{"compound": "Mg3STe2", "space_group": "Imm2", "method": "DFT (PBEsol)", "calculated smallest direct gap [eV]": 2.006}
{"compound": "RaZn2P2", "space_group": "P-3m1", "system": "with the lattice vectors of RaCd2P2", "method": "HSE06 hybrid DFT", "calculated band gap [eV]": 0.9}
{"compound": "VSn2TaTe7Se", "space_group": "Pm", "system": "at 2 GPa", "method": "HSE06+D3(BJ)", "DOS within ~0.4 eV of EF [states/eV per atom]": 0.295}
{"compound": "IrCo4Pt2", "space_group": "R3m", "method": "PBEsol+DMFT", "largest paramagnetic-state d-shell local moment at long times [μB]": 1.052, "largest equal-time local magnetic moment of any d shell [μB]": 1.713, "mass enhancement m*/m": 2.299}
{"compound": "Ba3ZrTi2O9", "space_group": "Pmm2", "system": "at p = 3 GPa", "method": "HSE06 hybrid DFT", "calculated band gap [eV]": 3.6}
{"compound": "V2Cr3", "space_group": "I4/mmm", "method": "DFT-LDA", "DOS within ~0.2 eV of EF [states/eV per atom]": 0.645}
{"compound": "Ti2Co3NiSiGe3", "space_group": "P1", "system": "-1% uniaxial strain along [100]", "method": "r2SCAN meta-GGA", "cell parameter a [Å]": 5.127, "unit cell dimension b [Å]": 5.186, "cell length c [Å]": 5.640, "mass density [g/cc]": 7.173, "mean NN distance [Å]": 2.339, "distance from titanium to the closest atom in its first coordination shell [Å]": 2.775}
{"compound": "Ba4CaTe5", "space_group": "R-3m", "method": "r²SCANh", "calculated smallest direct gap [eV]": 2.903}
{"compound": "C14H4Te12", "space_group": "P-1", "system": "at p = 4.5 GPa", "method": "TM", "DOS within ~0.4 eV of EF [states/eV per atom]": 0.115}
{"compound": "Y4SiO8", "space_group": "C2/m", "system": "at p = 1.5 GPa", "method": "DFT (PBEsol)", "remark": "doubtful", "mh* (harmonic average over directions) [m_e]": 3.866}
{"compound": "B2 iron monoaluminide", "system": "-1% [110] uniaxial strain", "method": "DFT (PBEsol)", "net magnetization [μ_B/atom]": 0.3}
{"compound": "Ti2TaRu", "space_group": "Ama2", "method": "HSE06 hybrid DFT", "DOS within ~0.2 eV of EF [states/eV per atom]": 0.572}